Ti2V11 (space group R-3m), neutral V vacancy (16-fold site), 52-atom cell, V-rich; PET-OMAD-S (machine-learned potential); ΔE_f 3.6 eV
PdN₂O₆ (space group P2₁/c), ultrathin sheet, 1 ML; r²SCAN+rVV10; cleavage energy E_cl 0.4 J m⁻²
Sn₃Se₄ (space group C2/m), (110) surface plane, 7.6 Å thin film; MS-B86bl; calculated band gap E_g 0.6 eV
Rh₂In₃ (space group P3̄m1), (0001) surface plane, 10.9 Å thin film; DFT-r2SCAN; γ_surf 1.0 J m⁻²